{"formula": "In3AlAs4", "sg": "Cm", "case": "(010) surface, 4.2 Å film", "xc": "LDA", "average distance from each atom to its closest neighbor [Å]": 2.480, "z_max − z_min of the slab's atomic positions [Å]": 2.911, "minimum atomic pair distance r_min [Å]": 2.387}
{"formula": "(111) cubic K2PtBr6 surface", "case": "thickness t = 6.1 Å", "xc": "PBE", "average distance from each atom to its closest neighbor [Å]": 2.709, "z_max − z_min of the slab's atomic positions [Å]": 2.917, "minimum atomic pair distance r_min [Å]": 2.507}
{"formula": "(110) Heusler-type Mn3Si surface", "case": "thickness t = 6.0 Å", "xc": "PBE", "average distance from each atom to its closest neighbor [Å]": 2.416, "z_max − z_min of the slab's atomic positions [Å]": 4.082, "minimum atomic pair distance r_min [Å]": 2.388}
{"formula": "(0001) α-YAl3 surface", "case": "thickness t = 9.1 Å", "xc": "PBEsol", "average distance from each atom to its closest neighbor [Å]": 2.836, "z_max − z_min of the slab's atomic positions [Å]": 6.927, "minimum atomic pair distance r_min [Å]": 2.744}
{"formula": "(100) Co2ZrSi2 surface", "sg": "I4/mmm", "case": "thickness t = 5.6 Å", "xc": "PBEsol", "average distance from each atom to its closest neighbor [Å]": 2.316, "z_max − z_min of the slab's atomic positions [Å]": 3.967, "minimum atomic pair distance r_min [Å]": 2.164}
{"formula": "ZrSnSe2S2", "case": "nanosheet", "xc": "LDA", "average distance from each atom to its closest neighbor [Å]": 2.591, "distance between the outermost atomic planes [Å]": 3.282, "a-axis lattice constant [Å]": 3.608, "lattice parameter b [Å]": 6.496, "average nearest-neighbor distance around Se (CN = 3) [Å]": 2.684, "average nearest-neighbor distance around S (CN = 3) [Å]": 2.559}
{"formula": "TiMoN2", "sg": "P-3m1", "case": "(10-10) surface, 7.4 Å film", "xc": "PBEsol", "average distance from each atom to its closest neighbor [Å]": 2.068, "z_max − z_min of the slab's atomic positions [Å]": 6.123, "minimum atomic pair distance r_min [Å]": 1.982}
{"formula": "(11-20) AlBN2 surface", "sg": "R3m", "case": "thickness t = 5.7 Å", "xc": "PBE", "average distance from each atom to its closest neighbor [Å]": 1.588, "z_max − z_min of the slab's atomic positions [Å]": 5.005, "minimum atomic pair distance r_min [Å]": 1.435}
{"formula": "(10-10) AgPd2AuSn2 surface", "sg": "P-3m1", "case": "thickness t = 12.1 Å", "xc": "PBEsol", "average distance from each atom to its closest neighbor [Å]": 2.702, "z_max − z_min of the slab's atomic positions [Å]": 10.98, "minimum atomic pair distance r_min [Å]": 2.581}
{"formula": "(010) WMoIn2As2 surface", "sg": "C2/m", "case": "thickness t = 8.3 Å", "xc": "PBEsol", "average distance from each atom to its closest neighbor [Å]": 2.612, "z_max − z_min of the slab's atomic positions [Å]": 8.212, "minimum atomic pair distance r_min [Å]": 2.475}
{"formula": "(100) CaCoNiP2 surface", "sg": "I-4m2", "case": "thickness t = 3.8 Å", "xc": "PBEsol", "average distance from each atom to its closest neighbor [Å]": 2.257, "z_max − z_min of the slab's atomic positions [Å]": 2.312, "minimum atomic pair distance r_min [Å]": 2.127}
{"formula": "(100) AgCuIn4 surface", "sg": "I422", "case": "thickness t = 6.8 Å", "xc": "PBEsol", "average distance from each atom to its closest neighbor [Å]": 2.730, "z_max − z_min of the slab's atomic positions [Å]": 5.512, "minimum atomic pair distance r_min [Å]": 2.695}
{"formula": "chalcopyrite CuInS2", "sg": "I-42d", "case": "(110) surface, 5.9 Å film", "xc": "PBE", "average distance from each atom to its closest neighbor [Å]": 2.303, "z_max − z_min of the slab's atomic positions [Å]": 4.286, "minimum atomic pair distance r_min [Å]": 2.224}
{"formula": "(001) FeSi-type MnSi surface", "case": "thickness t = 6.8 Å", "xc": "PBE", "average distance from each atom to its closest neighbor [Å]": 2.349, "z_max − z_min of the slab's atomic positions [Å]": 5.346, "minimum atomic pair distance r_min [Å]": 2.327}
{"formula": "HfZrSe4", "sg": "C2/m", "case": "sheet, 2 layers", "xc": "PBE+D3(BJ)", "average distance from each atom to its closest neighbor [Å]": 2.673, "distance between the outermost atomic planes [Å]": 9.266, "average interlayer distance d [Å]": 6.079}
{"formula": "4H-SnS2", "sg": "P63mc", "case": "nanosheet, 3-layer", "xc": "PBE+D3(BJ)", "average distance from each atom to its closest neighbor [Å]": 2.583, "distance between the outermost atomic planes [Å]": 14.66, "average interlayer distance d [Å]": 5.848}